Formula	Case	Theory	Remark	Result
amorphous InGaZnO$_{4}$ with 6.9 OH groups per square nanometer	reaction O-AlCl2* + H2O → O-AlCl(OH)* + HCl (co-reactant's ligand exchange; following O-H* + AlCl3 → O-AlCl2* + HCl; the grafted Al is bonded to one O and one OH of the surface), 1.16 nm² cell	RPBE//r2SCAN+rVV10	not checked against measurements; one patch of a glass that a learned potential made	adsorption energy of the reactant before it reacts (negative values mean binding) -0.30 eV; net reaction energy including product desorption, from separated reactants to separated products 0.39 eV; ΔE$_{rxn}$ from the separated reactants to the separated products, at the most favourable site found 0.30 eV; energy of reaction from isolated reactants to adsorbed products, before any product desorbs 0.25 eV; ΔE$_{des}$ of the gaseous product 0.13 eV
Si3≡Si• dangling bond near the HfSiO$_{4}$/Si(001) interface	0.6 Å into the Si from interface 1, the upper (001) face of Si against HfSiO4, total charge 0, reaction: Si• + H2 → Si-H + H	hybrid DFT (HSE06)	one path at one site in one model; the released atom ends up bonded, not free; this method missed its lab check	barrier for the forward reaction 1.07 eV
amorphous multicomponent oxide with In, Ga and Zn cations in a mole ratio of 4:2:3	In atom (bonded to 6 O; 3.06 Å from the defect) at interstitial H (charge -1; as H on metal; nearest metals In at 1.7 Å, In at 2.1 Å, Zn at 2.9 Å, Ga at 3.0 Å and In at 3.1 Å)	HSE06 on r2SCAN geometries	such values missed their lab check, which had only other elements; a learned potential made the glass; usually not the lowest form at this charge	¹¹⁵In nuclear quadrupole coupling constant (C_Q) 77 MHz
Pca2₁ HfO$_{2}$ with 6.25% Ti on the cation sites	(001) film at -1% biaxial strain, one quasi-random Hf30Ti2O64 cell	DFT (PBEsol)	not checked against measurements	mean static relative permittivity at constant strain 23.2; out-of-plane static dielectric constant at fixed strain 23.3; ⟨ε$_{∞}$⟩ 5.30; ε$_{aa}$(0) at fixed strain, a being the long axis 20.8; low-frequency dielectric constant along [010], clamped cell 25.6; polar-axis (c) static dielectric constant, strain-clamped 23.3
gas-phase dissociative electron attachment e⁻ + Ga(OEt)3 → Ga(OEt)2⁻ + OEt	-	B2GP-PLYP-D3(BJ)//ωB97X-D3(BJ)	not checked against measurements; a structure keeps a stray imaginary mode	thermodynamic energy threshold E$_{thr}$ at 0 K 1.63 eV
H_i defect in amorphous In-Zn oxide, cation ratio In:Zn = 1:3	153-atom sample no. 2, Fermi level at the conduction band minimum, against ½H2	DD-PBE0	a learned potential made the glass; not checked against measurements; includes a lasting rearrangement of the glass	E$_{form}$ at the most stable site (OH beside 2 trapped e⁻, q = -1) 0.19 eV
cleavage of hydrogen from surface-bound CH$_{3}$CH$_{2}$CHC, with CH$_{3}$CHCHC and H both staying adsorbed, on C54-TiSi$_{2}$(111) terminated by silicon	-	r2SCAN+rVV10//rev-vdW-DF2	not checked against measurements	ΔE of reaction with adsorbates at infinite separation 0.28 eV
rutile TiO2 with 2 Y for Ti and 2 Cl for O in 8 formula units	lowest arrangement found, stress-free, space group Imma	r2SCAN+rVV10	not checked against measurements	normalised weight w_Cl at the valence band edge 0.53; normalised weight w_O at the valence band edge 0.42; normalized projection of the CBM onto Ti atoms 0.89; normalized projection of the CBM onto O atoms 0.09
Y on Hf's site in a stack of amorphous HfO2 between Ru(0001) electrodes	2.7 Å from the electrode's outer plane at interface 1, at a site bonded to 5 O + 3 Ru, 10.5×10¹³ per cm²	DFT (PBEsol)	one site in one model	number of electrons transferred from the defect to the electrode (Bader) -0.29; Bader effective charge of the Y atom (negative = electrons gained) 2.08 e
the aqueous cleavage of the Zn-O bond of Zn(OH)(H2O)2-OSn(OH)3 (a cluster model of an oxide of In, Ga, Zn or Sn, such as IGZO or ITO) by water	3 further explicit waters, in pure water, hydrolysis	ωB97M-V/SMD//B3LYP-D4	this method missed its lab check; the metal has fewer neighbors than in many solids, so may react far more easily than its film; the metal may hold too few waters; ωB97M-V's barriers on metals are below measured ones; forms with a further bridge, which can be much lower, were left out	electronic part (gas phase) of the Gibbs activation barrier at 25 °C 51.6 kJ mol⁻¹; continuum solvation contribution to the Gibbs energy of activation at 25 °C -31.6 kJ mol⁻¹; ΔZPE term of the free-energy barrier ΔG‡ at 25 °C 0.6 kJ mol⁻¹; ΔH‡_thermal (25 °C, excl. ZPE) -3.0 kJ mol⁻¹; −TΔS‡ at 25 °C 6.5 kJ mol⁻¹
OH-terminated α-Al$_{2}$O$_{3}$(0001) with a bridging-OH coverage of 15.3 per nm²	reaction O-H* + O-SiH2I* → (O)2SiH2* + HI (later ligand exchange; following O-H* + SiH2I2 → O-SiH2I* + HI; the grafted Si is bonded to one O of the surface), 1.37 nm² cell	HSE06-D3(BJ)//r2SCAN+rVV10	r2SCAN+rVV10 missed its lab check on barriers; a lower path may exist; the products lie above the transition state; the saddle covers only part of the step	E$_{a}$ 0.67 eV
prereaction complex for the insertion WBr₅(g) + SiH₂(g) → W(SiH₂Br)Br₄(g)	doublet state	ωB97X-D3(BJ)	-	relative entropy at 298 K and 1 bar (vs. separated reactants) -159.6 J/(mol K); bond length d_W–H of the additional bond between the two reacting species 1.86 Å; Mayer bond order (MBO) of the additional W–H bond linking the reactants 0.43; Hirshfeld charge of the first reactant fragment 0.04 e; net spin population on the first reactant fragment 1.01
froodite (PdBi$_{2}$)	r2SCAN structure, axes b < c < a	r2SCAN+SOC + Boltzmann transport with a constant relaxation time	the same calculation in r2SCAN missed its lab check on Hall coefficients for a constant mean free path	low-field ordinary Hall constant at 295 K, averaged over field directions (positive if hole-like) 0.178 ×10⁻¹⁰ m³/C
amorphous Si3N4 with 4.3 NH2 and 4.3 NH per nm²	intact adsorbed SiH2I2, coverage 0.86 per nm²	r2SCAN on r2SCAN+rVV10 geometries	one small patch, and a learned potential made the glass; the surface is metastable, as it has a lower form; partly dissociated, with a bond stretched by over 18%	E$_{vac}$(with adsorbate) − E$_{vac}$(without adsorbate) 1.73 eV
wurtzite GaN	nitrogen–gallium divacancy, charge -1, spin 1/2, about C1 symmetry, nucleus: Ga with 4 N at 1.85 to 1.98 Å, 3.87 Å from the atom with the most spin	DD-PBE0 on HSE06 geometries	-	e²qQ/h for ⁶⁹Ga -27.9 MHz; N↑ − N↓ in the atom's Voronoi cell -0.001 electrons
Ti(CH3CH(CH3)O)4 adsorbed on Al-terminated Al3Ti(110) precovered with 5.9 CH3 per nm²	1.87 nm² cell	optB88-vdW//rev-vdW-DF2	the same calculation in rev-vdW-DF2 missed its lab check on clean surfaces; an adsorbed state may be short-lived	adsorbate binding energy (negative = attractive) -1.06 eV